Computed values

Task: estimate the r2SCAN+D3(BJ)-ATM result for a substitutional strontium impurity at the rubidium site (Sr_Rb) in tetragonal ordered Rb0.5Na0.5MgP in No. 99 (1 in 8).
Answer: substitutional energy 0.17 eV

Q: What does rVV10 give for a neutral tellurium-site vacancy (V_Te) in triclinic tellurium tetrabromide (TeBr4) in No. 2 (30-atom cell)?
A: The mean outward relaxation of the nearest neighbours around the defect is -0.130 Å and the maximum atomic displacement in the host lattice is 2.327 Å.

Q: What does r2SCAN give for a substitutional mercury impurity at the aluminum site (Hg_Al) in hexagonal Al3Cu2Y in No. 191 (1 in 18)?
A: The substitutional energy is 0.55 eV.

Q: What does LAK give for a substitutional silicon impurity at the tellurium site (Si_Te) in tetradymite-type Sb2SeTe2 in No. 166 (1 in 14) (remark: doubtful: the k-points may have missed a band edge, or a crossing of bands)?
A: The calculated gap between the highest occupied and lowest unoccupied levels is 0.065 eV.

Q: What does mBEEF give for a substitutional oxygen impurity at the nitrogen site (O_N) (site 2 of 2) in trigonal Al2C3N3Ti8 in No. 164 (16.7% O)?
A: The electronic density of states near the Fermi level (within about 0.4 eV) is 0.359 states/eV per atom.

Task: estimate the WC result for a neutral Ca-on-Zn antisite in Ca2Pt4ZnSi3 in P-4m2 (40-atom cell).
Answer: electronic density of states near the Fermi level (within about 0.4 eV) 0.501 states/eV per atom

Task: estimate the r2SCAN result for monoclinic Mo3Si4Zr2 in No. 14.
Answer: formation energy per atom -0.72 eV/atom

Q: What does HSE06 give for In substituting for Pb in Zr5Pb3Sb in P63/mcm (1 in 12)?
A: The electronic density of states near the Fermi level (within about 0.4 eV) is 0.395 states/eV per atom.

Q: What does PET-MAD-S 1.6 (machine-learned potential) give for monoclinic ordered Sc0.1Ga0.1Al0.8N in No. 8?
A: The K0 is 189 GPa.

Task: estimate the PBEsol+DMFT result for tetragonal Al2Fe3Ga in No. 123.
Answer: calculated E_gap 0.00 eV

Q: What does r2SCAN give for monoclinic Ge4VW in No. 12?
A: The cell volume per atom is 14.8 Å^3/atom.

Task: estimate the r2SCAN+D4+SOC result for trigonal ordered Cs0.5K0.5ZnAs in No. 164 (remark: doubtful: it includes the strain energy of another functional's geometry).
Answer: formation energy per atom -0.56 eV/atom

Task: estimate the vdW-DF result for the (010) surface of NiWO4 in P2/c (11.2 Å film) (remark: not the ground state).
Answer: magnetic moment 0.33 μ_B/atom

Task: estimate the r2SCAN result for a substitutional lanthanum impurity at the titanium site (La_Ti) in anatase titania (1 in 10) (remark: doubtful).
Answer: substitutional energy 3.66 eV

Q: What does LDA give for the (11-20) facet of rhombohedral ordered AlP0.2Sb0.8 in No. 160 (6.4 Å film)?
A: The electron affinity χ is 4.94 eV.

Task: estimate the OFR2 result for a neutral platinum-on-rhodium antisite (Pt_Rh) in tetragonal PtRh2S4 in No. 141 (28-atom cell, from the pure elements) (remark: doubtful: it includes the strain energy of another functional's geometry).
Answer: formation energy E_f 0.36 eV

Q: What does HSE12 give for monoclinic ordered InP0.5As0.5 in No. 8?
A: The calculated minimum direct band gap is 1.090 eV.

Q: What does PBEsol give for rhombohedral Al2Cu2Ni in No. 166?
A: The electronic density of states near the Fermi level (within about 0.4 eV) is 0.582 states/eV per atom.

Q: What does PET-MAD-S 1.6 (machine-learned potential) give for a neutral zinc-site vacancy (V_Zn) (next to 3 Al and 9 Zn) in hexagonal Al3Zn4 in No. 176 (28-atom cell, Al-rich)?
A: The formation energy E_f is 0.32 eV.

Q: What does GAM give for a substitutional zinc impurity at the silver site (Zn_Ag) (next to 8 Ag and 4 Sn) in triclinic Ag5Sn2 in No. 2 (1 in 20) (remark: doubtful: it includes the strain energy of another functional's geometry)?
A: The substitutional energy is 0.19 eV.

Q: What does r2SCAN+D3(BJ) give for trigonal BrPoSb in No. 156?
A: The unit-cell edge length a is 4.256 Å and the c is 6.590 Å.

Q: What does HSE06 give for a neutral silicon-on-carbon antisite (Si_C) (next to 4 Si) in trigonal C3Si2Ti in No. 156 (54-atom cell, from the pure elements) (remark: doubtful: it includes the strain energy of another functional's geometry)?
A: The formation energy E_f is 2.66 eV.

Task: estimate the PBEsol result for trigonal IKO6Pt in No. 149 (remark: without LO-TO splitting).
Answer: ω_max(Γ) 647 cm⁻¹

Q: What does r2SCAN give for tetragonal ordered Zn0.5Hg0.5Ba2CuO4 in No. 139?
A: The cell volume per atom is 17.9 Å^3/atom.

Q: What does rSCAN give for the (100) facet of orthorhombic Ag2BaGeS4 in No. 23 (10.0 Å film) (remark: doubtful: a label or description may not fit the structure that was computed)?
A: The electron affinity χ is 3.96 eV.

Q: What does r2SCAN+D3(BJ)-ATM give for Au substituting for Si in akimotoite (MgSiO3) in R-3 (1 in 8) (remark: doubtful: it includes the strain energy of another functional's geometry)?
A: The substitutional energy is 10.72 eV.

Q: What does r2SCAN give for a substitutional tellurium impurity at the phosphorus site (Te_P) in triclinic H10MgO10P2 in No. 2 (1 in 4)?
A: The calculated widest DOS gap near the Fermi level EF is 2.305 eV and the calculated gap between the highest occupied and lowest unoccupied levels is 1.701 eV.

Task: estimate the DD-r2SCANH result for a substitutional cadmium impurity at the zinc site (Cd_Zn) (site 1 of 3) in triclinic ordered Hg0.5Zn0.5Te in No. 1 (1 in 6).
Answer: calculated widest DOS gap near the Fermi level EF 0.873 eV and calculated gap between the highest occupied and lowest unoccupied levels 0.873 eV

Task: estimate the PET-MAD-S 1.6 (machine-learned potential) result for a substitutional titanium impurity at the vanadium site (Ti_V) (site 1 of 2) in tetragonal Mo5V3 in No. 123 (1 in 12).
Answer: substitutional energy -0.05 eV

Q: What does HSE06 give for the (110) surface of YLuS3 in Cmcm (10.7 Å film)?
A: The specific surface energy is 1.01 J/m^2.

Q: What does LDA give for tetragonal AgNTi2Zr in No. 123?
A: The electronic density of states near the Fermi level (within about 0.4 eV) is 0.833 states/eV per atom.

Q: What does EV93 give for a two-dimensional structure of trigonal FIrS in No. 156 (2 layers) (remark: doubtful)?
A: The electron affinity χ is 3.38 eV.